When SrCoNiP2 (C2) is calculated with DFT (r2SCAN), the magnetic moment is 0.2 μB per atom.

When tetragonal Ce2CuRuSi2 (P-4m2) (-0.75% biaxial strain in the (001) plane) is calculated with DFT-PBEsol, the atomic volume is 18 Å^3/atom.